First-principles data

* lone Ta ad-atom on Al(100): r2SCAN+rVV10 (remark: this method missed its lab check on barriers; a lower site may have been missed; the adatom is metastable, as it's lower once it enters or rearranges the surface) surface exchange barrier 0.150 eV
* single W adatom on the W/Cu(100) surface alloy with 25% W in the top layer: RPBE (remark: not checked against measurements; the adatom is metastable, as it's lower once it enters or rearranges the surface; it may sink or react before it hops; the adatom is partly embedded, or the surface buckles under it; the added element's arrangement is assumed) surface exchange barrier 0.220 eV
* a single Ru adatom on W(110) with Co in a quarter of its top layer: RPBE (remark: not checked against measurements; the added element's arrangement is assumed) surface exchange barrier 1.493 eV